Computed values

* Ba₃Rh₇P₂ [R-3m]: DFT-r2SCAN absorptive part of the interband relative permittivity at 0.5 eV 72, absorptive part of the interband relative permittivity at 0.75 eV 42, absorptive part of the interband relative permittivity at 1 eV 31, absorptive part of the interband relative permittivity at 1.25 eV 23, absorptive part of the interband relative permittivity at 1.5 eV 19, absorptive part of the interband relative permittivity at 2 eV 17